At the MS1 level, tricobalt nitride in No. 182 (biaxially strained by -2.25% in the (11-20) plane, cell otherwise fixed) shows a net magnetic moment μ of 0.75 Bohr magnetons per atom. According to PET-OMat-S (machine-learned potential), MnIr2Al in Fm-3m (on the lattice of MnCo2Al) has a wavenumber of the lowest-lying optical phonon at the Brillouin zone centre (negative if imaginary) of 213.7 1/cm. At the r²SCAN level, SnAlRe in No. 129 shows a wavenumber of the lowest-lying optical phonon at the Brillouin zone centre (negative if imaginary) of 104.7 1/cm. According to HISS, Zr2VS3Se3 in No. 156 has a net magnetic moment μ of 0.11 Bohr magnetons per atom.